orthorhombic Nd1 Pt1 Sn1 (Pnma) was studied in r2SCAN meta-GGA (remark: metallic, and in good metals electrons carry most of the heat), where its K/G equals 2.40, its P-wave velocity V_P equals 3.94 km s⁻¹, its transverse wave speed c_T equals 2.04 km s⁻¹, its average elastic wave velocity v_m equals 2.28 km s⁻¹, its Debye temperature (Θ_D) equals 238 K and its amorphous limit of the lattice thermal conductivity equals 0.55 W/(m K).